DFT results

Within r2SCAN+rVV10, rhombohedral GeSbSe2Br [R-3m, rhombohedral] is found to have a formation energy of -0.33 eV per atom.

Within DFT (r2SCAN), monoclinic Os4ZnAl6Si [C2, monoclinic] is found to have a density of 10.32 g/cm³ and an energy of cohesion of 5.54 eV per atom.